Simulation summary

Compound	Symmetry	Case	Functional	Result
trigonal Ra2S	P-3m1, #164	-	r2SCAN+D4	shear modulus 6 GPa; Young's modulus 16 GPa
PdNb7S16	Pmma	-	HSE06	calculated band gap 0.0 eV
orthorhombic Mg6ZnAlSbTe7	Pma2, #28	-	HSE06	calculated band gap 2.6 eV
trigonal GaAl2Se2S2	P-3m1, #164	(0001)-oriented surface	band alignment in G0W0 (on r2SCAN's bands)	ionisation energy by G0W0 at the most stable face 8.58 eV; electron affinity by G0W0 5.59 eV
orthorhombic SrCaCuO2I2	Cmcm, #63	-	r2SCAN+U+rVV10	formation energy -2.0 eV/atom
triclinic NaMg6AlGe3O13(OH)F	P-1, #2	-	HSE06	calculated band gap 3.1 eV
monoclinic Rb2CdSnS4	C2/c, #15	(001)-oriented surface	r2SCAN	ionization potential 5.2 eV
orthorhombic HfSiO	Cmcm, #63	-	r2SCAN	magnetic moment 0.0 μB/atom
Ga(OH)2Cl	C2/m	-	r2SCAN	magnetic moment 0.0 μB/atom
triclinic Hf7O11N2	P1, #1	-	r2SCAN+rVV10	shear modulus 98 GPa; Young's modulus 259 GPa
CsGaSb2	Cmme	-	r2SCAN+rVV10	formation energy -0.4 eV/atom
cubic Hf3SiO8	P-43m, #215	-	r2SCAN	bulk modulus 253 GPa
monoclinic IrSn2Si	P21/c, #14	-	r2SCAN	bulk modulus 99 GPa
tetragonal Na2CdSnTe4	I-4, #82	-	r2SCAN+rVV10	shear modulus 4 GPa; Young's modulus 11 GPa
orthorhombic Cd2SiS4	Pnma, #62	-	r2SCAN+rVV10	volume 22 Å³/atom
tetragonal CdBeTe2	P-4m2, #115	-	r2SCAN+rVV10	volume 28 Å³/atom